Task: estimate the r²SCAN+rVV10 result for a CuInP2S6-type monolayer of CuBiP2Se6 (relaxed from a polar start, dipole pointing up) (remark: not checked against measurements; another form is lower than the polar one).
Answer: geometric thickness (between the outermost planes of atomic centers) 3.58 Å, OOP 2D polarization (positive when pointing up) 2.57 pC/m and electrostatic potential offset of the upper vacuum from the lower vacuum 0.290 V

Q: What does r²SCAN+rVV10 give for a CuInP2S6-type monolayer of AgGaP2S6 (relaxed from a polar start) (remark: not checked against measurements; it has no polar well)?
A: The geometric thickness (between the outermost planes of atomic centers) is 3.27 Å and the electrostatic potential offset of the upper vacuum from the lower vacuum is 0.000 V.